First-principles data

We ran r²SCAN + T-matrix on a gallium-for-carbon substitution in 4H-SiC (4H phase, h site of the C sublattice, +2 charge state, spin moment 3 μ<sub>B</sub>) (remark: not checked against measurements; the defect's scattering is probably a little low; a weak resonance can come from the cell's size; leaves out scattering by the defect's spin or reorientation) and found that its phonon-scattering resonance frequency f<sub>res</sub> is 4.2 THz.